r2SCAN+rVV10 predicts that a surface Zn atom (bonded to 4 O; 1.0 Å below the adsorbate-free surface's top heavy atom; one of 2 alike) beside intact adsorbed SiF4 on amorphous InGaZnO4 with 6.9 OH groups/nm² (adsorbed at an areal density of 0.86/nm²) (remark: one small patch, and a learned potential made the glass; the surface is metastable, as it has a lower form; a bond of the surface opens) has a shortest Zn-O bond distance of 1.86 Å and a largest bond length d(Zn–O) of 2.06 Å.